Computed values

Formula  Symmetry  Theory  Remark  Mixing energy relative to MgBi2O4 and MgAs2O4 in the C2/m structure [meV per atom]
MgBiAsO4  Cm, monoclinic  DFT (PBEsol)  doubtful: the cell and its end members may not have kept one structure  23.62